Calculated properties

crystal & system & theory & remark & result \\
\hline
bare α-Al2O3(0001) & Cl atom (bonded to Si, and to Al of the surface) of intact adsorbed SiCl4, coverage 0.73 per nm² & r2SCAN ΔSCF on r2SCAN+rVV10 geometries & its lab check passed, but had no case like this; at best metastable, as a reacted form is lower & core-level Cl 2p3/2 binding energy (from the vacuum level of the adsorbate-free surface, calibrated to one measured line) 206.79 eV \\
Ru(0001)-(2×2) with 0.25 ML of O in hcp sites & Cl atom (in Cl3Ti; bonded to Ti, and to Ru of the surface; one of 2 alike) of reacted TiCl4 (split into Cl3Ti (on O and Ru) and Cl (on Ru)), coverage 0.99 per nm² & RPBE ΔSCF on r2SCAN+rVV10 geometries & its lab check passed, but had no case like this; other products may be lower & core-level Cl 2p3/2 binding energy (from the Fermi level, calibrated to one measured line) 198.27 eV \\
bare, unpassivated NiSi(010) (space group No. 62, Pnma setting, b shortest) & Cl atom (bonded to Mo, and to Ni of the surface) of intact adsorbed MoO2Cl2, coverage 0.89 per nm² & r2SCAN ΔSCF on r2SCAN+rVV10 geometries & its lab check passed, but had no case like this; the thin slab distorts; the surface is metastable, as it has a lower form & core-level Cl 2p3/2 binding energy (from the Fermi level, calibrated to one measured line) 198.59 eV \\
chlorinated monoclinic HfO2(-111), with 2.3 terminal Cl and 6.9 bridging Cl per nm² & surface Cl atom (bonded to 3 Hf; 1.0 Å below the surface's top heavy atom; one of 3 alike) & r2SCAN ΔSCF on r2SCAN+rVV10 geometries & its lab check passed, but had no case like this & core-level Cl 2p3/2 binding energy (from the vacuum level, calibrated to one measured line) 206.14 eV \\
bare Ir(111) surface & Cl atom (bonded to Ti, and to Ir of the surface; one of 3 alike) of intact adsorbed TiCl4, coverage 0.98 per nm² & RPBE ΔSCF on r2SCAN+rVV10 geometries & its lab check passed, but had no case like this & core-level Cl 2p3/2 binding energy (from the Fermi level, calibrated to one measured line) 198.22 eV \\
amorphous SiO2 with 4.1 OH per nm² & Cl atom (bonded to Si; accepting an H bond from O; one of 2 alike) of intact adsorbed SiCl2, coverage 0.69 per nm² & HSE06 ΔSCF on r2SCAN+rVV10 geometries & its lab check passed, but had no case like this; one small patch, and a learned potential made the glass; the surface is metastable, as it has a lower form; at best metastable, as a reacted form is lower & core-level Cl 2p3/2 binding energy (from the vacuum level of the adsorbate-free surface, calibrated to one measured line) 204.80 eV \\
(0001) face of SiC (4H polytype) in which every outermost silicon atom carries one hydrogen atom & Cl atom (in Cl3Hf; bonded to Hf; Cl-Hf 2.29 Å; one of 2 alike) of the adsorbed product of the step Si-H* + HfCl4 → Si-HfCl3* + HCl, coverage 1.02 per nm² & PBEsol ΔSCF on r2SCAN+rVV10 geometries & its lab check passed, but had no case like this; the product may have lower forms & core-level Cl 2p3/2 binding energy (from the vacuum level of the adsorbate-free surface, calibrated to one measured line) 204.58 eV \\
clean RuAl(110) surface & Cl atom (bonded to Mo) of intact adsorbed MoCl5, coverage 1.00 per nm² & r2SCAN ΔSCF on r2SCAN+rVV10 geometries & its lab check passed, but had no case like this; at best metastable, as a reacted form is lower; a charge-transfer final state, so the main line may lie higher & core-level Cl 2p3/2 binding energy (from the Fermi level, calibrated to one measured line) 196.96 eV \\
bare Mo(110) surface & Cl atom (in Cl3Ti; bonded to Ti, and to Mo of the surface) of the adsorbed product of the step TiCl4 → TiCl3* + Cl*, coverage 0.89 per nm² & r2SCAN ΔSCF on r2SCAN+rVV10 geometries & its lab check passed, but had no case like this; the product may have lower forms & core-level Cl 2p3/2 binding energy (from the Fermi level, calibrated to one measured line) 199.07 eV \\
bare Si(100), with buckled dimers (p(2×2)) & Cl atom (bonded to Si of the surface) of reacted SiH3Cl (split into SiH3 (on Si) and Cl (on Si)), coverage 0.85 per nm² & r2SCAN ΔSCF on r2SCAN+rVV10 geometries & its lab check passed, but had no case like this; other products may be lower & core-level Cl 2p3/2 binding energy (from the vacuum level of the adsorbate-free surface, calibrated to one measured line) 204.02 eV \\
clean (-111)-oriented monoclinic ZrO₂ surface & Cl atom (bonded to 2 Zr of the surface) of reacted Si2Cl6 (split into Cl4Si2 (on O and Zr) and 2 × Cl (on Zr)), coverage 0.75 per nm² & r2SCAN ΔSCF on r2SCAN+rVV10 geometries & its lab check passed, but had no case like this; other products may be lower & core-level Cl 2p3/2 binding energy (from the vacuum level of the adsorbate-free surface, calibrated to one measured line) 203.26 eV \\
bare Al(111) surface & Cl atom (bonded to Hf, and to Al of the surface; one of 2 alike) of intact adsorbed HfCl4, coverage 0.91 per nm² & r2SCAN ΔSCF on r2SCAN+rVV10 geometries & its lab check passed, but had no case like this & core-level Cl 2p3/2 binding energy (from the Fermi level, calibrated to one measured line) 199.02 eV \\